Calculated properties

The B-F pair (B_Be–F_O) in wurtzite BeO (charge -2, atom: Be with 2 O at 1.65 to 1.67 Å, 1 F at 1.73 Å and 1 B at 1.90 Å, 1.7 Å from the defect) was studied in PBEsol ΔSCF on r²SCAN geometries (remark: such values missed their lab check, which had only other elements), where its ΔEB(Be 1s) relative to the perfect crystal equals -1.95 eV.